Im-3m Na(110) on Pbam Y4C5(010) / r²SCAN+rVV10 / W_sep 1.04 J m-2 / closest atomic contact across the interface 2.44 angstrom / V_CPD 0.119 eV
NaTaO3/LaAl0.5Y0.5O3 on SrTiO3(001) / a dielectric-dependent hybrid + SOC / valence band offset Ev(NaTaO3) − Ev(LaAl0.5Y0.5O3) -0.0629 eV / calculated band gap of NaTaO3 4.45 eV / calculated band gap of LaAl0.5Y0.5O3 6.82 eV